{"formula": "PdV3Ti2", "sg": "No. 166", "case": "on the lattice of Ti2V3Ni", "xc": "MACE-MPA-0 (machine-learned potential)", "remark": "without LO-TO splitting", "highest Γ-point phonon frequency [cm-1]": 313}
{"formula": "CoNi2In2", "sg": "P3m1", "xc": "PET-OMat-S (machine-learned potential)", "remark": "without LO-TO splitting", "highest Γ-point phonon frequency [cm-1]": 226}
{"formula": "Au2AgAl", "sg": "P4/mmm", "xc": "HISS", "remark": "without LO-TO splitting", "highest Γ-point phonon frequency [cm-1]": 244}
{"formula": "Ta2Ti2CN3", "sg": "Pm", "xc": "PBEsol", "remark": "without LO-TO splitting", "highest Γ-point phonon frequency [cm-1]": 684}
{"formula": "Pd4Nb", "sg": "No. 87", "case": "-0.5% biaxial strain in the (001) plane", "xc": "HSE06", "remark": "without LO-TO splitting", "highest Γ-point phonon frequency [cm-1]": 205}
{"formula": "Na2CaCl4", "sg": "Cmmm", "xc": "PBEsol", "remark": "without LO-TO splitting", "highest Γ-point phonon frequency [cm-1]": 265}
{"formula": "Rb2PbCl6", "sg": "P-3m1", "xc": "HSE06", "remark": "without LO-TO splitting", "highest Γ-point phonon frequency [cm-1]": 280}
{"formula": "RhLi2CsCl6", "sg": "No. 148", "case": "at 6 GPa", "xc": "HSE06", "remark": "without LO-TO splitting", "highest Γ-point phonon frequency [cm-1]": 393}
{"formula": "BaCaGeBi", "sg": "Pmmm", "xc": "PET-OMAD-S (machine-learned potential)", "remark": "without LO-TO splitting", "highest Γ-point phonon frequency [cm-1]": 160}
{"formula": "BaB2HfO6", "sg": "No. 148", "case": "-1% uniaxial strain along [11-20]", "xc": "HSE06", "remark": "without LO-TO splitting", "highest Γ-point phonon frequency [cm-1]": 1286}
{"formula": "TiGe2", "sg": "I4/mmm", "xc": "HSEsol", "remark": "without LO-TO splitting", "highest Γ-point phonon frequency [cm-1]": 213}
{"formula": "LaPdZnGe2", "sg": "I-4m2", "case": "+2% biaxial strain in the (110) plane, other dimensions held", "xc": "PET-MAD-S 1.6 (machine-learned potential)", "remark": "without LO-TO splitting", "highest Γ-point phonon frequency [cm-1]": 194}
{"formula": "Sn3Si2C3", "sg": "No. 42", "case": "on the lattice of Ge3Si2C3", "xc": "PET-MAD-S 1.6 (machine-learned potential)", "remark": "without LO-TO splitting", "highest Γ-point phonon frequency [cm-1]": 927}
{"formula": "Ta2Ti2GeSi", "sg": "P4mm", "case": "+0.75% shear strain between [110] and [001]", "xc": "PET-OMAD-S (machine-learned potential)", "remark": "without LO-TO splitting", "highest Γ-point phonon frequency [cm-1]": 394}
{"formula": "Ca4H6BrCl", "sg": "No. 12", "case": "+1.5% biaxial strain in the (010) plane, other dimensions held", "xc": "PBEsol", "remark": "without LO-TO splitting", "highest Γ-point phonon frequency [cm-1]": 1097}
{"formula": "Sn2GeSi9", "sg": "No. 156", "case": "+2.4% uniaxial strain along [0001]", "xc": "SevenNet-l3i5 (machine-learned potential)", "remark": "without LO-TO splitting", "highest Γ-point phonon frequency [cm-1]": 433}